First-principles data

We ran scalar-relativistic r²SCAN on the B–Xe pair (neutral atoms, isolated) (lowest electronic state found, relative to the separate atoms) (remark: not checked against measurements) and found that its interaction energy (1 Å apart) is 67.23 eV, its interaction energy (1.1 Å apart) is 45.97 eV, its interaction energy (1.2 Å apart) is 31.13 eV, its interaction energy (1.3 Å apart) is 20.91 eV, its interaction energy (1.4 Å apart) is 14.02 eV and its interaction energy (1.5 Å apart) is 9.437 eV.